Computed values

| Crystal | Case | Theory | Remark | Quadrupole coupling C_Q of ¹⁷O [MHz] |
|---|---|---|---|---|
| low-density amorphous structure of InGaZnO4 at 5.53 grams per cubic centimetre | O atom (bonded to 2 In and 2 Zn at 1.89 to 2.21 Å), quenched structure 5, no defects | HSE06 on r²SCAN geometries | such values missed their lab check; a learned potential made the glass | 1.71 |